Simulation summary

PBEsol on r2SCAN+rVV10 geometries run on slab model of the monoclinic HfO2 (-111) surface (P21/c, free-standing, 6 cation layers), bare, doped with 1 Zr for Hf per 44 Å² cell, dopants in the outermost cation layer (remark: not checked against measurements) finished: solution energy (taking up monoclinic ZrO2 and giving off monoclinic HfO2) = -0.117 eV per Zr, change on doping in the vacuum-level step (face near the dopants minus far face) = -0.05 eV
ωB97X-D3(BJ) run on gas-phase abstraction Ir(acac)(cod) + OH → Ir(CH3C(O)CHC(CH2)O)(cod) + H2O, acac: acetylacetonate, cod: 1,5-cyclooctadiene finished: reaction entropy at 298 K and 1 bar = 7.3 J/(mol K), zero-point contribution to the reaction enthalpy = -1.4 kJ/mol